First-principles data

r²SCAN gives a Ga atom (bonded to 4 O; 2.80 Å from the defect) at interstitial H (charge -1; as a hydroxyl; nearest metals Ga at 2.4 Å, Zn at 2.5 Å, Ga at 2.8 Å, Ga at 2.9 Å and In at 3.0 Å) in amorphous 4:2:3 indium-gallium-zinc oxide (remark: such values missed their lab check; a learned potential made the glass; it may ionize in a larger cell; metals trap two of the electrons, and in HSE06 such forms are almost never as stable as charge +1; includes a lasting rearrangement of the glass) a C_Q(⁷¹Ga) of 13.0 MHz and an EFG tensor asymmetry of 0.79. rev-vdW-DF2//r²SCAN+rVV10 predicts that the reaction HfCp(OMe)3 → Hf(OMe)3* + C5H5* (HfCp(OMe)3 = (cyclopentadienyl)trimethoxohafnium) on bare (110) face of molybdenum (1.12 nm² cell) (remark: r2SCAN+rVV10 missed its lab check on barriers; from a constrained structure, not a true saddle) has an E$_{TS}$ − E$_{IS}$, with the adsorbed state as initial state (IS) of 0.95 eV and a saddle-point energy relative to the isolated reactants of -1.95 eV.